DFT results

wurtzite GaN with Sc on 16.7% of the cation sites, with the dopants filling adjacent basal planes in turn, stress-free, Ga40Sc8N48 cell by LDA (remark: the same calculation in HSE06 missed its lab check) -> calculated bandgap energy (counting any defect levels) 2.33 eV
tetragonal (P42/nmc) Hf0.5Zr0.5O2 with Ni on 9.38% of the cation sites and compensating vacancies on 4.69% of the O sites, stress-free, one quasi-random Zr15Hf14Ni3O61 cell by r2SCAN+rVV10 (remark: the tetragonal cell is distorted, and is tetragonal only on average) -> Ni effective coordination number 5.3, mean bond length around Ni 2.073 Å, Hf effective coordination number 6.7, mean bond length around Hf 2.129 Å, Zr effective coordination number 6.7, mean bond length around Zr 2.152 Å
H interstitial in amorphous In-Ga-Zn-O (In:Ga:Zn = 4:1:1), 174-atom model no. 6 by HISS (remark: a learned potential made the glass; not checked against measurements) -> position of the (+1/-1) defect level below the bottom of the conduction band (energetically most favourable site for each charge, hydride centres only at -1) -1.05 eV, energy separation EC − ET for the +1/-1 transition between the lowest-energy sites of the two charge states -0.37 eV
α-Al2O3 in R-3c, Be on Al's site, charge -1 by r2SCAN -> q_Bader(O) averaged over 3 atoms 1.6 Å from the defect center -1.69 e, q_Bader(O) averaged over 3 atoms 2.5 Å from the defect center -1.65 e, q_Bader(Al) averaged over 3 atoms 2.9 Å from the defect center 2.51 e, q_Bader(Al) averaged over 3 atoms 3.0 Å from the defect center 2.51 e, q_Bader(O) averaged over 3 atoms 3.0 Å from the defect center -1.68 e, QTAIM charge of a single Al atom 3.1 Å away from the defect centre 2.52 e
gaseous Zr(OH)3 by PBE0-D3(BJ) -> central-atom-to-ligand Zr-O distance 1.923 Å, intrinsic atomic orbital (IAO) charge of the central Zr atom 1.25 e, Q_Bader of the central Zr 2.10 e
intermediate in the aqueous oxidation of the Ge-H bond of Ge(SiH3)2F-H (a cluster model of SiGe) by peracetic acid, 3 further explicit waters, etchant at 1 mol/L, multistep oxidation; at this point: adduct by ωB97M-V/SMD//B3LYP-D4 -> Wiberg bond order (WBO) of the germanium–hydrogen bond to the leaving group 0.94, IAO atomic charge at the Ge centre 0.50 e, IAO-derived partial atomic charge on the H being displaced -0.08 e, Ge–O Wiberg index for the newly created bond 0.20
an isolated pair of neutral Ga and I atoms, lowest electronic state found by scalar-relativistic r2SCAN -> highest occupied one-electron energy level at an internuclear separation of 2.2 Å -5.85 eV
amorphous In-Ga-Zn oxide (In:Ga:Zn = 2:1:1), In atom (with a share of the trapped electrons; neighbours O at 2.09, 2.12, 2.19 and 2.53 Å; nearest metal In at 2.93 Å; 4.32 Å from the defect) at interstitial H (charge -1; as a hydroxyl; nearest metals Ga at 2.5 Å, Ga at 2.6 Å, In at 2.7 Å, In at 2.7 Å and In at 2.8 Å) by HSE06 on r2SCAN geometries (remark: such values missed their lab check, which had only other elements; a learned potential made the glass; metals trap two of the electrons, and in HSE06 such forms are almost never as stable as charge +1; includes a lasting rearrangement of the glass) -> nuclear quadrupole interaction constant C_Q(¹¹⁵In) -254 MHz, asymmetry parameter η of the electric field gradient tensor 0.56
an isolated pair of neutral N and Ca atoms, lowest electronic state found by scalar-relativistic r2SCAN -> highest occupied one-electron energy level at an internuclear separation of 1.5 Å -3.84 eV, highest occupied one-electron energy level at an internuclear separation of 1.6 Å -3.71 eV, highest occupied one-electron energy level at an internuclear separation of 1.8 Å -3.06 eV
clean TiN (100) facet, reaction HfCl4 → HfCl3* + Cl* at a full inhibitor layer of butanal (bound by butanal → C4H7O* + ½ H2; 5.6 per nm²), less one molecule per cell,, cell footprint 1.78 nm², gas pressure set to 10 Pa by transition-state theory on rev-vdW-DF2//r2SCAN+rVV10 (remark: not checked against measurements; from a constrained structure, not a true saddle; other bonds change too; with estimated vibrations) -> log10 of the first-order rate constant for reaction of the adsorbed species, in s⁻¹, at 250 °C 10.9, log10 of the reverse rate constant in s⁻¹ at 250 °C 0.6, log10 of the gross forward rate per site in s⁻¹ at 250 °C, not corrected for the reverse reaction -0.1
Lu-doped wurtzite AlN with Lu on 8.33% of cation sites, (0001) thin film under 0% biaxial strain, one quasirandom Al44Lu4N48 supercell by LDA (remark: not checked against measurements) -> static dielectric constant perpendicular to c at fixed strain 8.50, εzz (static, z ∥ c) at constant strain 10.33
amorphous InGaZnO4, Zn atom (bonded to 5 O; 3.78 Å from the defect) at interstitial H (charge -1; as H on metal; nearest metals In at 1.8 Å, In at 2.0 Å, Ga at 3.0 Å, Ga at 3.0 Å and In at 3.1 Å) by HSE06 on r2SCAN geometries (remark: such values missed their lab check; a learned potential made the glass; usually not the lowest form at this charge; includes a lasting rearrangement of the glass) -> zinc-67 quadrupolar coupling C_Q -21.1 MHz
OH/H-terminated Si(100)-(2×1) (one of each per dimer, all OH on the same side of the dimer row), reaction Si-H* + MoO2Cl2 → Si-(MoO2Cl2·H)*, A = 1.18 nm² per cell by r2SCAN+rVV10 (remark: this method missed its lab check on barriers) -> ETS − EIS, with the adsorbed state as initial state (IS) 1.07 eV, transition-state energy referenced to the reactants at infinite separation 0.12 eV
anatase-phase TiO2, film with +1% equibiaxial strain in the (001) plane, I41/amd symmetry, ideal anatase axes ordered a ≤ b, monodomain, cell fully clamped, 0 K by LDA (remark: the same calculation in r2SCAN+rVV10 missed its lab check) -> mean static relative permittivity 53.7, static k value in the film thickness direction 27.1, zero-frequency relative permittivity along a 67.0, static dielectric constant along b 67.0, static permittivity εc 27.1
gaseous IrCl⁻, quartet, anion of: iridium monochloride by B2GP-PLYP-D3(BJ)//ωB97X-D3(BJ) (remark: a ground state's spin is unsure) -> ΔEel(quartet → doublet) 0.20 eV
clean (10-10) face of GaN, reaction In(CH3)3(g) → In(CH3)2* + CH3* (dissociative adsorption; In(CH3)2 goes to the N atom and CH3 to the Ga atom) at two bonded surface atoms (bare Ga and bare N), A = 1.32 nm² per surface cell by r2SCAN+rVV10 -> ZPE(adsorbed state before reaction) − ZPE(separated reactants) 0.05 eV, ZPE correction to the reaction energy, separated reactants → product 0.08 eV